Simulation summary

[r2SCAN+rVV10] amorphous SiO2 with 4.1 OH per nm², reaction O-H* + BCl3 → O-BCl2* + HCl, 1.45 nm² cell (remark: not checked against measurements; one patch of a glass that a learned potential made; the slab has a lower form): ΔE, separated reactants → adsorbed products = -0.86 eV, reaction energy including product desorption, relative to the separated reactants = -0.47 eV, product desorption energy = 0.40 eV